Within GGA-PBE, neutral N on the C site in Ti₃CN₂ (space group P-3m1, #164) (24-atom supercell, referenced to the pure elements) is found to have a defect formation energy of -1.6 eV.
Within PET-OMat-S (machine-learned potential), neutral Sb on the Fe site in half-Heusler NbFeSb (24-atom supercell, referenced to the pure elements) is found to have a defect formation energy of 7.1 eV.
Within GGA-PBE, a neutral Ga-site vacancy (6-fold site) in gallium aluminum oxide (GaAlO₃) (space group Cm, #8) (30-atom supercell, referenced to the pure elements) is found to have a defect formation energy of 9.1 eV.
A neutral Ta-site vacancy in titanium tantalum silicide (TiTaSi₄) (space group F222, #22) (36-atom supercell, referenced to the pure elements) was studied in PET-OMat-S (machine-learned potential), where its defect formation energy equals 3.5 eV.
A neutral O-site vacancy (3-fold site) in monoclinic ZrO₂ (24-atom supercell, O-rich conditions) was studied in GGA-PBEsol, where its defect formation energy equals 6.3 eV.
A neutral Mg-site vacancy (6-fold site) in magnesium antimonide (Mg₃Sb₂) (space group P-3m1, #164) (30-atom supercell, Sb-rich conditions) was studied in GGA-PBE, where its defect formation energy equals 1.1 eV.
Neutral Ga on the Zn site in spinel ZnGa₂O₄ (28-atom supercell, referenced to the pure elements) was studied in r2SCAN meta-GGA, where its defect formation energy equals 1.4 eV.
A neutral Ga-site vacancy (4-fold site) in intermetallic Pd₃Ga₇ (space group Im-3m, #229) (40-atom supercell, Ga-rich conditions) was studied in GGA-PBEsol (remark: doubtful), where its defect formation energy equals 1.7 eV.